Calculated properties

According to DFT-HSE06, monoclinic Na2PbUCl8 [P2/m] has a size of the largest magnetic moment inside any uranium atomic sphere of 1.88 μB.

At the DFT-r2SCAN level, Ca2LaPt3 [Cmmm] shows a formation enthalpy of -1.0 eV/atom.

According to DFT-r2SCAN, orthorhombic MnNi2P [Pnma] has a Ni–P nearest-neighbor distance of 2.20 angstrom and a Mn–P nearest-neighbor distance of 2.49 angstrom.

At the DFT-r2SCAN level, the 193Ir Mössbauer resonance in alpha-CeIr2Si2 shows an Ir isomer shift relative to Ir metal of -0.04 mm/s.

According to DFT-r2SCAN, orthorhombic Ca3ZnGa [Cmcm] has an unscreened Drude plasma energy of 3.73 eV, a lowest bare plasma energy over all polarisations of 3.58 eV, a lowest plasmon frequency of 10.93 eV, a −Re(ε)/Im(ε) at a wavelength of 633 nm of 1.1, a solar energy absorption of an opaque layer of 33 % and a visible light transmittance of a 10 nm film of 45 %.

According to r2SCAN+rVV10, rhombohedral RbLi2AcI6 [R-3] has a centre of gravity of the occupied I 5p states with respect to the top of the valence band of -0.98 eV.

At the DFT-r2SCAN level, tetragonal Nb2VMn5B2 [P4/mbm] shows a per-atom electron population of the occupied Nb(4d) states of 4.2, a centre of gravity of the occupied Nb 4d states with respect to the Fermi energy of -2.77 eV, a per-atom electron population of the occupied V(3d) states of 3.9, a centre of gravity of the occupied V 3d states with respect to the Fermi energy of -2.10 eV, a per-atom electron population of the occupied Mn(3d) states of 5.8 and a centre of gravity of the occupied Mn 3d states with respect to the Fermi energy of -2.44 eV.

At the DFT-r2SCAN level, tetragonal Ni15SnGe4 [P4/mmm] shows a volume magnetization μ_0M of 0.033 T and a spin polarization ratio at the Fermi level of -41 %.